Simulation summary

transition-state theory on ωB97M-V//r²SCAN+rVV10 run on amorphous HfO2 surface with an OH density of 6.7 nm⁻², HfCl4 adsorbed on a full inhibitor layer of p-toluidine (bound by toluidine + OH* → C7H8N* + H2O; 4.2 per nm²), 1.19 nm² cell (remark: not checked against measurements; one patch of a glass that a learned potential made; with estimated vibrations) finished: log10 of the rate constant of molecular desorption in s⁻¹ (150 °C) = 12.4
transition-state theory on r²SCAN+rVV10 run on clean TiN(100) surface, trimethylgallium adsorbed on a full inhibitor layer of aniline (bound by aniline → C6H6N* + ½ H2; 4.5 per nm²), 1.78 nm² cell (remark: not checked against measurements; with estimated vibrations) finished: Arrhenius activation energy of molecular desorption (250 °C) = 0.38 eV, log10 of the prefactor of molecular desorption in s⁻¹ (250 °C) = 16.1, log10 of the rate constant of molecular desorption in s⁻¹ (150 °C) = 11.5, log10 of the rate constant of molecular desorption in s⁻¹ (250 °C) = 12.4, log10 of the rate constant of molecular desorption in s⁻¹ (350 °C) = 13.0